First-principles data

1. GaTe in R3m, sheet, 3 layers: LDA (remark: doubtful) electron affinity χ 4.46 eV